{"formula": "CsP3O8", "sg": "#147", "xc": "r2SCAN meta-GGA", "minimum P–O interatomic distance [angstrom]": 1.48, "minimum Cs–O interatomic distance [angstrom]": 3.08}
{"formula": "Mn-Pt-Ga compound Mn4Pt15Ga", "sg": "#123", "xc": "r2SCAN meta-GGA", "minimum Mn–Pt interatomic distance [angstrom]": 2.76, "minimum Pt–Ga interatomic distance [angstrom]": 2.76, "nearest-neighbour Pt–Pt distance [angstrom]": 2.76}
{"formula": "Sr2ZrVO6", "sg": "P21/c", "xc": "r²SCAN+U", "minimum V–O interatomic distance [angstrom]": 1.89, "minimum Zr–O interatomic distance [angstrom]": 2.06, "minimum Sr–O interatomic distance [angstrom]": 2.58}
{"formula": "La-Au-Al compound La3Au4Al2", "sg": "#12", "xc": "r2SCAN meta-GGA", "minimum Au–Al interatomic distance [angstrom]": 2.60, "minimum La–Au interatomic distance [angstrom]": 3.13}
{"formula": "hafnium titanium nickel germanide (Hf2TiNi4Ge4)", "sg": "#71", "xc": "r2SCAN meta-GGA", "minimum Ni–Ge interatomic distance [angstrom]": 2.35, "minimum Ti–Ge interatomic distance [angstrom]": 2.66, "minimum Hf–Ni interatomic distance [angstrom]": 2.78}
{"formula": "potassium silver gold sulfide (K2AgAuS2)", "sg": "#12", "xc": "r²SCAN+rVV10", "minimum Au–S interatomic distance [angstrom]": 2.33, "minimum Ag–S interatomic distance [angstrom]": 2.37, "minimum K–S interatomic distance [angstrom]": 3.22}
{"formula": "Ti2CoNiIr2Ga2", "sg": "#115", "xc": "r2SCAN meta-GGA", "minimum Co–Ga interatomic distance [angstrom]": 2.60, "minimum Ir–Ga interatomic distance [angstrom]": 2.60, "minimum Ni–Ga interatomic distance [angstrom]": 2.60, "minimum Ti–Co interatomic distance [angstrom]": 2.60, "minimum Ti–Ir interatomic distance [angstrom]": 2.60}
{"formula": "AsTe2", "sg": "#12", "xc": "r²SCAN+rVV10", "minimum As–Te interatomic distance [angstrom]": 2.73, "nearest-neighbour Te–Te distance [angstrom]": 2.74}
{"formula": "Sr-Sc-Mg-Pt compound SrScMgPt2", "sg": "#119", "xc": "r2SCAN meta-GGA", "nearest-neighbour Pt–Pt distance [angstrom]": 2.69, "minimum Mg–Pt interatomic distance [angstrom]": 2.71, "minimum Sc–Pt interatomic distance [angstrom]": 2.71, "minimum Sr–Pt interatomic distance [angstrom]": 3.36}
{"formula": "La-Co-Zn compound LaCoZn2", "sg": "#63", "xc": "r2SCAN meta-GGA", "minimum La–Co interatomic distance [angstrom]": 2.50, "minimum Co–Zn interatomic distance [angstrom]": 2.54}
{"formula": "Nb-Fe-Ni-Sn compound Nb2FeNiSn2", "sg": "#122", "xc": "r2SCAN meta-GGA", "minimum Nb–Fe interatomic distance [angstrom]": 2.54, "minimum Ni–Sn interatomic distance [angstrom]": 2.56}
{"formula": "Sc-Ga compound Sc3Ga4", "sg": "#139", "xc": "r2SCAN meta-GGA", "nearest-neighbour Ga–Ga distance [angstrom]": 2.61, "minimum Sc–Ga interatomic distance [angstrom]": 2.84}
{"formula": "NiPt12Cu3", "sg": "P4/mmm", "xc": "r2SCAN meta-GGA", "minimum Ni–Pt interatomic distance [angstrom]": 2.72, "nearest-neighbour Pt–Pt distance [angstrom]": 2.72, "minimum Pt–Cu interatomic distance [angstrom]": 2.73}
{"formula": "MnGeO", "sg": "#44", "xc": "r2SCAN meta-GGA", "minimum Ge–O interatomic distance [angstrom]": 2.01, "minimum Mn–O interatomic distance [angstrom]": 2.04, "nearest-neighbour Ge–Ge distance [angstrom]": 2.70}
{"formula": "Rb3TlBe2F8", "sg": "P-3m1", "xc": "r2SCAN meta-GGA", "minimum Be–F interatomic distance [angstrom]": 1.52, "minimum Rb–F interatomic distance [angstrom]": 2.62, "minimum Tl–F interatomic distance [angstrom]": 2.69}
{"formula": "VAsO2", "sg": "#12", "xc": "r²SCAN+U", "minimum V–O interatomic distance [angstrom]": 2.00, "minimum As–O interatomic distance [angstrom]": 2.11}
{"formula": "copper aluminum germanide (Cu6AlGe)", "sg": "#25", "xc": "r2SCAN meta-GGA", "minimum Cu–Al interatomic distance [angstrom]": 2.56, "nearest-neighbour Cu–Cu distance [angstrom]": 2.56, "minimum Cu–Ge interatomic distance [angstrom]": 2.57}
{"formula": "Ti-Pd-Au compound Ti2PdAu2", "sg": "#12", "xc": "r2SCAN meta-GGA", "minimum Ti–Pd interatomic distance [angstrom]": 2.68, "minimum Ti–Au interatomic distance [angstrom]": 2.72}
{"formula": "potassium lead platinum bromide (KPbPtBr6)", "sg": "#1", "xc": "r²SCAN+rVV10", "minimum Pt–Br interatomic distance [angstrom]": 2.47, "minimum Pb–Br interatomic distance [angstrom]": 3.02, "minimum K–Br interatomic distance [angstrom]": 3.21}
{"formula": "Pt-Au-Sn compound Pt2AuSn6", "sg": "#162", "xc": "r2SCAN meta-GGA", "minimum Pt–Sn interatomic distance [angstrom]": 2.67, "minimum Au–Sn interatomic distance [angstrom]": 2.80}
{"formula": "Ca-Ni-Zn compound CaNiZn4", "sg": "#51", "xc": "r2SCAN meta-GGA", "minimum Ni–Zn interatomic distance [angstrom]": 2.33, "minimum Ca–Ni interatomic distance [angstrom]": 2.76}
{"formula": "K2PdBrF3", "sg": "#38", "xc": "r2SCAN meta-GGA", "minimum Pd–F interatomic distance [angstrom]": 1.98, "minimum Pd–Br interatomic distance [angstrom]": 2.39, "minimum K–F interatomic distance [angstrom]": 2.68}
{"formula": "Fr2CaBr4", "sg": "I4/mmm", "xc": "r²SCAN+rVV10", "minimum Ca–Br interatomic distance [angstrom]": 2.82, "minimum Fr–Br interatomic distance [angstrom]": 3.63}
{"formula": "Eu2Be2GeO7", "sg": "#113", "xc": "r2SCAN meta-GGA", "minimum Be–O interatomic distance [angstrom]": 1.57, "minimum Ge–O interatomic distance [angstrom]": 1.75, "minimum Eu–O interatomic distance [angstrom]": 2.31}
{"formula": "C6H6AgClO4", "sg": "#63", "xc": "r²SCAN+rVV10", "minimum H–C interatomic distance [angstrom]": 1.08, "minimum O–Cl interatomic distance [angstrom]": 1.45, "minimum Ag–C interatomic distance [angstrom]": 2.52}
{"formula": "Ba6TeSe2S3", "sg": "#12", "xc": "r²SCAN+rVV10", "minimum Ba–S interatomic distance [angstrom]": 3.18, "minimum Ba–Se interatomic distance [angstrom]": 3.29, "minimum Ba–Te interatomic distance [angstrom]": 3.40}
{"formula": "ordered Hf0.5Ti0.5Sb0.5P0.5", "sg": "#186", "xc": "r2SCAN meta-GGA", "minimum Ti–P interatomic distance [angstrom]": 2.47, "minimum Hf–P interatomic distance [angstrom]": 2.56, "minimum Ti–Sb interatomic distance [angstrom]": 2.82}
{"formula": "Sc-Cu compound Sc3Cu2", "sg": "#123", "xc": "r2SCAN meta-GGA", "minimum Sc–Cu interatomic distance [angstrom]": 2.79, "nearest-neighbour Sc–Sc distance [angstrom]": 3.23}
{"formula": "Zr4NbAl3", "sg": "P4/mmm", "xc": "r2SCAN meta-GGA", "minimum Zr–Al interatomic distance [angstrom]": 2.94, "minimum Zr–Nb interatomic distance [angstrom]": 2.94}
{"formula": "Y-Nb-Al compound YNbAl4", "sg": "#216", "xc": "r2SCAN meta-GGA", "nearest-neighbour Al–Al distance [angstrom]": 2.65, "minimum Nb–Al interatomic distance [angstrom]": 3.12, "minimum Y–Al interatomic distance [angstrom]": 3.13}
{"formula": "Ac2NpN2Te2", "sg": "#12", "xc": "r²SCAN+rVV10", "minimum Np–N interatomic distance [angstrom]": 2.07, "minimum Ac–N interatomic distance [angstrom]": 2.57, "minimum Np–Te interatomic distance [angstrom]": 3.17}
{"formula": "Sc3Pt2Ga4", "sg": "C2/m", "xc": "r2SCAN meta-GGA", "minimum Pt–Ga interatomic distance [angstrom]": 2.54, "minimum Sc–Ga interatomic distance [angstrom]": 2.78}